Simulation summary

## Al-O cleavage by aqueous HO2⁻ (O-O bond preserved) in an Al(OH)2(H2O)-OAl(OH)2(H2O) cluster representing Al2O3, 1 M etchant, 3 more waters treated explicitly, bond from the metal to the incoming group forms first
r2SCAN-D4/SMD//B3LYP-D4 results
remark: this method missed its lab check; includes the metal's uptake of water; the metal may hold too few waters; forms with a further bridge, which can be much lower, were left out
Gibbs energy of the fourth transition state relative to the separated reactants (Al-O breaks, 25 °C): -24.9 kJ/mol
Gibbs energy of the product complex relative to the separated reactants (25 °C): -48.3 kJ/mol